Simulation summary

Compound, Symmetry, Case, Functional, Result
TaWSi, Pnma, "neutral W-site vacancy, 24-atom cell", r2SCAN+SOC, electronic density of states near the Fermi level (within about 0.4 eV) 0.459 states/eV per atom
(110)-oriented AgSn4Se5 surface, I4/m, 6.5 Å film, r2SCAN meta-GGA, electronic density of states near the Fermi level (within about 0.2 eV) 0.372 states/eV per atom
SrCuTaS4, P21/m, "(100) surface, 11.1 Å film", r2SCAN meta-GGA, mean nearest-neighbour (NN) spacing 2.323 Å; extent of the slab's atomic coordinates along the surface normal 10.88 Å; minimum distance between any two atoms 2.118 Å
(110)-oriented Sc2FePt surface, P4/mmm, 6.7 Å film, r2SCAN+rVV10, WF 4.04 eV